{"formula": "Mo2SiGe3", "sg": "Cm", "xc": "DFT (r2SCAN)", "calculated E_gap [eV]": 0.0}
{"formula": "palladium tin arsenide Pd6SnAs", "sg": "C2/m", "xc": "SCAN+rVV10", "calculated E_gap [eV]": 0.0}
{"formula": "RhZn2Ga intermetallic", "sg": "P63/mmc", "case": "(11-20) surface plane, 10.4 Å thick film", "xc": "hybrid DFT (HSE06)", "calculated E_gap [eV]": 0.0}
{"formula": "FeNi4Al3", "sg": "Cmmm", "xc": "hybrid DFT (HSE06)", "remark": "not the ground state", "calculated E_gap [eV]": 0.0}
{"formula": "YCo2Ga2 intermetallic", "sg": "I4/mmm", "case": "(100) surface plane, 4.0 Å thick film", "xc": "PBEsol+SOC", "calculated E_gap [eV]": 0.0}
{"formula": "copper aluminum telluride CuAlTe2", "sg": "Pm", "case": "isolated sheet, 1 layer thick", "xc": "TASK", "calculated E_gap [eV]": 2.3, "measured": "bulk CuAlTe2 (I-42d): band gap = 2.06 eV (approximate)"}
{"formula": "Ti2W3 intermetallic", "case": "(0001) thin film, film thickness ~9 Å, {111}-oriented with respect to the parent cubic axes, Al in place of the outermost Ti", "xc": "v2-sregTM", "calculated E_gap [eV]": 0.0}
{"formula": "Cu2CrSe4", "sg": "I-42m", "case": "sheet, 1 layer", "xc": "r2SCAN+rVV10", "calculated E_gap [eV]": 0.3}